First-principles data

crystal & system & functional & remark & energy relative to AbBcA BcAaB stacking [meV per unit cell] \\
\hline
bilayer of α-In2Se3-type In2Te3 (fourfold side up) on α-In2Se3-type In2Te3 (fourfold side down) in AbBcA CaBbC stacking & stacking listed bottom to top, anions in uppercase & rev-vdW-DF2 & not checked against measurements; a layer's own planes slip at some shifts, so it may keep its form only by symmetry; a layer's own planes begin to slip between the stable stackings; sensitive to the choice of valence shells & 43.85 \\